Calculated properties

HSE06 on r²SCAN geometries predicts that an In atom (neighbours O at 2.05, 2.15, 2.16, 2.21 and 2.39 Å; nearest metal Zn at 2.93 Å; 2.14 Å from the defect) at an O vacancy (charge +1; the missing O was bonded to 3 In and 1 Ga; nearest metals In at 2.0 Å, In at 2.1 Å, In at 2.4 Å, Ga at 2.4 Å and Ga at 2.9 Å) in amorphous-phase InGaZnO<sub>4</sub> (remark: not checked against measurements; a learned potential made the glass; this method's Ga and In couplings were 30 to 70% too small in two measured radicals; the isotropic part lacks core polarization; this form is never the stable one in HSE06) has an isotropic hyperfine constant A<sub>iso</sub> of ¹¹⁵In of 392 MHz, a ¹¹⁵In HFCC (smallest-magnitude principal component) of 364 MHz, a ¹¹⁵In A-tensor principal value (middle by absolute value) of 366 MHz and a principal value of A(¹¹⁵In) with the largest magnitude of 445 MHz.